{"compound": "La4O4TeS", "space_group": "Cmmm", "method": "r2SCAN", "V/N [Å3/atom]": 21.2}
{"compound": "NaNbF6", "space_group": "Fm-3m", "method": "HSE06", "formation enthalpy [eV atom⁻¹]": -3.29}
{"compound": "SrCa2AuN", "space_group": "P4/mmm", "method": "PET-OMAD-S (machine-learned potential)", "V/N [Å3/atom]": 23.3}
{"compound": "CaRh3SiGe", "space_group": "P-6m2", "method": "PET-OMAD-S (machine-learned potential)", "remark": "without LO-TO splitting", "top zone-centre optical mode [1/cm]": 395}